Simulation summary

formula	space group	functional	μ_0M [T]	spin polarisation at the Fermi level [%]
monoclinic Y4CoBi	P21/c, monoclinic	r2SCAN meta-GGA	0.13	40
cubic Sr2ScSnO6	Fm-3m, cubic	r2SCAN meta-GGA	0.085	-94
Mn4Co8GeSi3	R-3m	r2SCAN meta-GGA	1.32	100
Fe2Ni9Al	P4/mmm	r2SCAN meta-GGA	1.03	-48